Computed values

When Ni on the Ti site in anatase titanium(IV) oxide [I4₁/amd] (charge -1, spin 1/2, about D2d symmetry, nucleus: Ni with 6 O at 1.85 to 1.99 Å, part of the defect and with the most spin) is calculated with DD-PBE0 on HSE06 geometries (remark: transition-metal guests' couplings missed their lab check; the orbital term is left out, and may be large), the ⁶¹Ni anisotropic hyperfine coupling (A∥ − A_iso)/2 is 75.6 MHz.